DFT results

With r2SCAN, we obtain for huntite-type neodymium gallium borate (temp. 600 K) a frequency below which phonons contribute 50% of κ$_L$ of 95 1/cm and a frequency below which phonons contribute 90% of κ$_L$ of 275 1/cm. With r2SCAN, we obtain for AlB$_2$GaO$_6$ [R$\bar{3}$] a vibrational Helmholtz energy A$_{vib}$ at 50 K of 110 meV atom⁻¹, a vibrational Helmholtz energy A$_{vib}$ at 100 K of 109 meV atom⁻¹, a vibrational Helmholtz energy A$_{vib}$ at 200 K of 106 meV atom⁻¹, a vibrational Helmholtz energy A$_{vib}$ at 298 K of 97 meV atom⁻¹, a vibrational Helmholtz energy A$_{vib}$ at 600 K of 43 meV atom⁻¹ and a vibrational Helmholtz energy A$_{vib}$ at 1000 K of -77 meV atom⁻¹.